[r2SCAN+rVV10] MgSc2TaS6 [Pm]: density = 4.06 g/cm³, energy above the lowest-energy combination of other phases = 114 meV per atom, cohesive energy per atom = 5.40 eV atom⁻¹, electronic density of states at the Fermi level N(EF) = 0.22 per eV per atom
[r²SCAN] LaPd6Si3 [P4212]: density = 8.35 g/cm³, energy above the lowest-energy combination of other phases = 191 meV per atom, cohesive energy per atom = 4.88 eV atom⁻¹, electronic density of states at the Fermi level N(EF) = 0.48 per eV per atom